DFT results

With HISS, we obtain for V_O near the interface of HfO<sub>2</sub>/SiO<sub>2</sub> on Si<sub>0.75</sub>Ge<sub>0.25</sub>(001) pseudomorphically strained to Si (in amorphous SiO<sub>2</sub>, 0.1 Å from interface 1, where SiO<sub>2</sub> meets the top (001) surface of Si<sub>0.75</sub>Ge<sub>0.25</sub>) (remark: one site in one model; one charge is only metastable; the same calculation in HSE06 missed its lab check) a transition level above valence band of Si0.75Ge0.25 (0/-1) of 3.16 eV, a transition level above valence band of Si0.75Ge0.25 (0/-2) of 2.37 eV and a transition level above valence band of Si0.75Ge0.25 (-1/-2) of 1.58 eV.